DFT results

Compound & Space group & System & Functional & Remark & Result \\
\hline
3C-SiC & F-43m & interstitial C, in its lowest form at each charge & DD-r2SCAN & not checked against measurements & lowest principal value of the elastic dipole (positive if it expands the crystal) (charge +1, Fermi level at the valence band top) 8.7 eV; middle principal value of the elastic dipole (positive if it expands the crystal) (charge +1, Fermi level at the valence band top) 18.7 eV; highest principal value of the elastic dipole (positive if it expands the crystal) (charge +1, Fermi level at the valence band top) 24.7 eV \\
monoclinic IGZO & P2/m, No. 10 & (V$_{O}$–Si$_{Ga}$) defect complex, cation-ordered cell, minimum-energy defect configuration for every charge state & DFT-r2SCAN & not checked against measurements & lowest principal value of the elastic dipole (positive if it expands the crystal) (charge +1, Fermi level at the valence band top) -15.9 eV; middle principal value of the elastic dipole (positive if it expands the crystal) (charge +1, Fermi level at the valence band top) -13.0 eV; highest principal value of the elastic dipole (positive if it expands the crystal) (charge +1, Fermi level at the valence band top) -2.4 eV \\
monoclinic hafnia & P2$_1$/c, No. 14 & N$_{i}$ defect, ground-state structure at each charge state q & DFT-r2SCAN & the supercell may bias an open shell's anisotropy; not checked against measurements & lowest principal value of the elastic dipole (positive if it expands the crystal) (charge +2, Fermi level at the valence band top) 3.0 eV; middle principal value of the elastic dipole (positive if it expands the crystal) (charge +2, Fermi level at the valence band top) 6.9 eV; highest principal value of the elastic dipole (positive if it expands the crystal) (charge +2, Fermi level at the valence band top) 11.8 eV \\
theta-Al2O3 & C2/m & interstitial Ge, in the lowest form on its migration path & DFT-PBEsol & not checked against measurements & lowest principal value of the elastic dipole (positive if it expands the crystal) (charge 0) 11.6 eV; middle principal value of the elastic dipole (positive if it expands the crystal) (charge 0) 24.2 eV; highest principal value of the elastic dipole (positive if it expands the crystal) (charge 0) 43.4 eV \\